According to MACE-MPA-0 (machine-learned potential), AlIn<sub>2</sub>P<sub>2</sub>As in Cm, no. 8 has a volume of 25.3 Å³/atom.